| formula | case | method | remark | result |
|---|---|---|---|---|
| intact Hf–O bond near the amorphous HfO$_2$/amorphous InGaZn$_4$O$_7$ interface | 0.9 Å into the amorphous HfO2 from interface 1, total charge 0, reaction: Hf-O + H2 → Hf-H + H-O | HISS | one path at one site in one model; not checked against measurements | E$_{TS}$ relative to neutral site + H$_2$(g) 1.35 eV; energy of the final state with respect to the neutral site plus free H$_2$ 0.32 eV |
| gas-phase dissociative ionization e⁻ + SbMe2(NHMe) → SbMe(NHMe)⁺ + CH3 + 2 e⁻ | - | ωB97M-V//ωB97X-D3(BJ) | not checked against measurements | minimum energy thermochemically required for the reaction at 0 K 9.02 eV |